Calculated properties

Formula & Space group & Case & Method & net unpaired spin inside the atomic Voronoi polyhedron [electrons] \\
\hline
HfO$_{4}$Zr & Pc, no. 7 & $\mathrm{H_{i}}$-$\mathrm{W_{Hf}}$ associate, polar orthorhombic phase, Hf and Zr in alternate (001) planes, charge -2, spin 1/2, about C1 symmetry, nucleus: Zr with 7 O at 2.05 to 2.22 Å, 3.44 Å from the atom with the most spin & DD-PBE0 on HSE06 geometries & 0.004 \\